C [Fd3̄m, #227], boron–boron defect pair (B_C–B_C), charge 0, D3d symmetry, atom: the other of the defect's two B, with 3 C and 1 B as neighbours | r²SCAN | single-atom (Einstein) wavenumber (stiffest axis, with all other atoms held): 1043 cm-1 | single-atom (Einstein) wavenumber (middle axis, with all other atoms held): 1031 cm-1 | single-atom (Einstein) wavenumber (softest axis, with all other atoms held): 645 cm-1
monoclinic ZrO₂ [P2₁/c, #14], interstitial tantalum (Taᵢ), in the growth that favours it most, with chemical potentials relative to the elements of 0 eV for Ta | r2SCAN with HSE06 band edges (remark: a lower state may be missing; not checked against measurements) | formation energy with Fermi level at valence band top (charge 0): 5.24 eV | formation energy with Fermi level at valence band top (charge -1): 9.86 eV
H elimination from the cod ligand, Cu(hfac)(cod)* → Cu(cyclo[CH₂CH₂CHCHCH₂CHCHCH])(hfac)* + H*, on Al-terminated θ-CuAl₂(001) at a C₂H₅ precoverage of 3.8 nm⁻², 1.83 nm² cell, cod: 1,5-cyclooctadiene, hfac: hexafluoroacetylacetonate | optB88-vdW//rev-vdW-DF2 (remark: the same calculation in rev-vdW-DF2 missed its lab check on clean surfaces' barriers; the layer rearranges into a higher form than its reference, and a lower one may exist; an adsorbed state may be short-lived; it may split as it lands; the surface itself rearranges) | activation barrier from the adsorbed reactant: 1.32 eV
OH adsorbed on Rh(111) precovered with 1.3 (Cp) per nm², 1.57 nm² cell | optB88-vdW//rev-vdW-DF2 (remark: the same calculation in rev-vdW-DF2 missed its lab check on clean surfaces; the clean surface's cell may differ in width) | change in adsorption energy from the clean surface (positive if weaker): -0.03 eV
transformation of SnF₃(OSi(OH)₃) into Si(OH)₄ and SnF₃Cl by reaction with HCl under aqueous conditions, undissociated molecules at 1 mol/L in pure water, no explicit solvent | PBE0-D3(BJ)/SMD//B3LYP-D4 (remark: checked against only a few measurements) | Gibbs energy of reaction at 25 °C: -57.4 kJ/mol
gaseous Cr(CO)5(PH3)⁻, doublet, in loosely held pieces, anion of: pentacarbonyl(phosphine)chromium | ωB97X-D3(BJ) | Hirshfeld charge on the Cr atom: 0.13 e | Hirshfeld spin population on the Cr atom: 0.29
SiO₂-covered 4H-SiC(11̄00), O atom (bonded to 1 H at 0.96 Å and 1 Si at 1.64 Å with an angle of 114°; bonded to the added H; 1.7 Å into the amorphous SiO2 from the interface) at interstitial H (charge 0; spin moment 1 μB; 1.8 Å into the amorphous SiO2 from the interface) in a stack | HSE06 ΔSCF (remark: atoms' shifts narrowly missed their lab check; one small model of the interface; the mean of any spin-split line; its carriers may lie in a trap of the stack's own; the H stays a proton, with its electrons on the stack's own atoms) | core-level O 1s binding-energy shift (relative to the mean line inside the amorphous SiO2 without the defect): -0.39 eV
vapor-phase HBr addition to MoO₂Br₂ producing MoO(OH)Br₃ | transition-state theory with Eckart tunneling on ωB97M-V//ωB97X-D3(BJ) (remark: not checked against measurements; part of the path wasn't followed, so the barrier may be higher; may be far slower at low pressure) | log10 of the rate constant in cm³ molecule⁻¹ s⁻¹ (100 °C, high-pressure limit): -22.3 | log10 of the rate constant in cm³ molecule⁻¹ s⁻¹ (200 °C, high-pressure limit): -20.5 | log10 of the rate constant in cm³ molecule⁻¹ s⁻¹ (300 °C, high-pressure limit): -19.3 | log10 of the rate constant in cm³ molecule⁻¹ s⁻¹ (400 °C, high-pressure limit): -18.4
Ga-Zn-O in the amorphous phase (Ga:Zn at. ratio 2:1), Ga atom (bonded to 4 O; 3.93 Å from the defect) at interstitial H (charge -1; as H on metal; nearest metals Ga at 1.5 Å, Zn at 2.2 Å, Ga at 2.7 Å, Ga at 3.2 Å and Zn at 3.7 Å) | r²SCAN (remark: not checked against measurements; a learned potential made the glass; usually not the lowest form at this charge; without the cell's charged background, about 0.2 eV higher per unit of positive charge; with the core hole its sign may differ) | initial-state Ga 1s binding-energy shift (relative to its element's mean in the defect-free film): -0.41 eV | initial-state Ga 1s binding-energy shift (relative to the same atom without the defect): -0.12 eV
Ir self-diffusion along the Σ5 (210)[001] symmetric tilt grain boundary in fcc Ir | GGA-PBEsol (remark: the same calculation in r2SCAN missed its lab check) | formation energy of the Ir vacancy: 1.46 eV | formation energy of the Ir self-interstitial: 2.02 eV
reaction Ni(PF₃)₄* → Ni(PF₃)₃* + PF₃* on Ni-terminated δ-Ni₂Si(100) (axes b < a < c) | harmonic transition-state theory on rev-vdW-DF2 (remark: this method missed its lab check on barriers; the barrier may be too low, as DFT didn't follow the whole path; no saddle, as the path falls straight to the products; a reactant or product has no intact minimum) | log10 of the reaction probability per collision from the gas (300 °C): -1.1
elementary step Al(C₂H₅)(dmap)(ads) → Al(C₂H₅)(ads) + dmap(ads) on Ni₂Al₃(101̄1) with Al termination, dmap: 1-dimethylamino-2-propoxide | rev-vdW-DF2 (remark: this method puts whole depositions too far uphill) | reaction energy (each species adsorbed separately): -0.17 eV
transition state for N diffusion into Ni/Si-terminated NiSi(010), axes b < a < c, 1.7 N atoms/nm², between its most stable site on the surface and that up to 2.15 Å deep | rev-vdW-DF2 (remark: a whole plane shifted sideways, so it may depend on the slab's size) | height of N above the clean surface's top atoms: -0.29 Å | distance from N to the nearest Si: 1.74 Å | distance from N to the nearest Ni: 1.99 Å | Bader charge of N: -1.78 e
the gas-phase dissociative ionization e⁻ + AsMe2(OtBu) → AsMe(OtBu) + CH3⁺ + 2 e⁻ | CCSD(T)//ωB97X-D3(BJ) (remark: not checked against measurements) | thermochemical threshold energy at 0 K: 12.50 eV
hydroxylated (1̄11) face of monoclinic-phase HfO₂ with singly coordinated OH at 2.3 nm⁻² and bridging OH at 2.3 nm⁻², band of the Hf-O stretch of OH bonded to two Hf (mixed with the antisymmetric W-F stretch of F bonded to Hf and W; antisymmetric Hf-O stretch of O bonded to three Hf and W; the lower in wavenumber of 2 such; one mode per cell) at the reacting site after the step O-H* + WF6 → O-WF5* + HF, 1.3 nm² cell | GGA-PBEsol (remark: not checked against measurements; other bonds also changed, which the equation doesn't show; the product may have lower forms; less sure, as it couples to atoms that were held) | infrared intensity (per cell, field normal to the surface): 0.3 km/mol
5-layer stack of BN in Ab Bc Ca Bc Cb stacking, sites lettered from the bottom, anions in capitals | optB86b-vdW (remark: not checked against measurements; this method probably binds layers somewhat too strongly) | interlayer binding energy (per interface): 25.49 meV/Å²
4H-SiC [P63mc], Cl on C's site next to Ti on Si's site, 4H polytype, charge -1, spin 1, on the quasi-cubic site of C and the quasi-cubic site of Si, about Cs symmetry, nucleus: Si with 3 C at 1.82 to 1.84 Å and 1 Cl at 2.22 Å, 3.8 Å from the atom with the most spin, mean of 2 alike | r2SCAN on HSE06 geometries (remark: the isotropic part lacks core polarization) | isotropic ²⁹Si hyperfine coupling a: -23.0 MHz | axial ²⁹Si hyperfine coupling b (A∥ = a + 2b): -2.16 MHz
corundum (Al₂O₃), substitutional beryllium on the aluminum site (Be_Al), net spin 3 μB at charge +2 and 2 μB at charge +1 | r²SCAN (remark: the spin is unsure; one charge would lose its carrier to a band; such values missed their lab check) | effective phonon energy (charge +2, along the +2/+1 configuration coordinate): 46 meV | relaxation energy (charge +1, from the geometry of charge +2): 0.64 eV | Huang Rhys factor (charge +1, from the geometry of charge +2): 8.8 | effective phonon energy (charge +1, along the +2/+1 configuration coordinate): 47 meV | emission width at 0 K (electron capture at charge +2): 0.54 eV
α-Ge, carbon–nitrogen defect pair (C_Ge–N_Ge), at the measured lattice, charge 0, spin 1/2, about C3v symmetry, nucleus: Ge with 4 Ge at 2.44 to 2.45 Å, 6.4 Å from the atom with the most spin, mean of 3 alike | DD-PBE0 on HSE06 geometries (remark: the isotropic part lacks core polarization) | isotropic ⁷³Ge hyperfine coupling a: -1.53 MHz | axial ⁷³Ge hyperfine coupling b (A∥ = a + 2b): -0.67 MHz
HfSiO₄ [I4₁/amd, #141], substitutional scandium on the hafnium site (Sc_Hf), charge 0, spin 1/2, about C1 symmetry, nucleus: O with 1 Si at 1.63 Å, 1 Sc at 2.17 Å and 1 Hf at 2.20 Å, 2.62 Å from the atom with the most spin | HSE (remark: a lower, rearranged state exists) | principal ¹⁷O hyperfine value (smallest in size): -3.59 MHz | principal ¹⁷O hyperfine value (middle in size): -3.69 MHz | principal ¹⁷O hyperfine value (largest in size): -13.3 MHz | core-polarization part of the isotropic ¹⁷O hyperfine coupling: 2.37 MHz
Nb in place of one Si atom 0.5 Å below the Si/Ti-terminated C54-TiSi2(131) surface, axes a < b < c | r2SCAN+rVV10 on rescaled rev-vdW-DF2 geometries (remark: the same calculation in rev-vdW-DF2 missed its lab check on pure metals) | substitution energy (Nb taken from solid Nb, Si returned to solid Si): 0.27 eV | segregation energy (from the like site 4.6 Å deep, negative if this site is favored): -1.21 eV
a-In₂O₃, In atom (bonded to 5 O; 2.66 Å from the defect) at interstitial H (charge +1; as a hydroxyl; nearest metals In at 2.5 Å, In at 2.6 Å, In at 2.7 Å, In at 2.8 Å and In at 2.9 Å) | HSE06 on r2SCAN geometries (remark: such values missed their lab check, which had only other elements; a learned potential made the glass; the sign means little, as η is near 1) | quadrupole coupling C_Q of ¹¹⁵In: -193 MHz
amorphous Ga-Zn oxide (Ga:Zn = 1:2), Zn atom (bonded to 4 O at 1.92 to 1.98 Å) (the higher in coupling of 2 such), defect-free, quenched sample 6 | HSE06 on r2SCAN geometries (remark: such values missed their lab check; a learned potential made the glass) | quadrupole coupling C_Q of ⁶⁷Zn: 18.3 MHz
Si(110) surface with each topmost Si atom bonded to one F atom, etch step (*Si)(*SiF)2SiF + Cl(g) → (*Si)(*SiF)SiClF + *SiF• (Cl• breaking the Si-Si chain bond), 1.25 nm² cell | RPBE//r2SCAN+rVV10 (remark: not checked against measurements; other bonds change too; without the halogen atom's spin-orbit coupling) | reaction energy (from the separated reactants to the product): -0.25 eV